Computed values

Calculations on an O atom (bonded to 1 In and 2 Ga at 1.80 to 2.05 Å) in a-InGaZnO4 (cooling rate 270 K/ps) (defect-free, quenched sample 4) with HSE06 on r2SCAN geometries (remark: such values missed their lab check; a learned potential made the glass) yield a ¹⁷O C_Q of 4.73 MHz.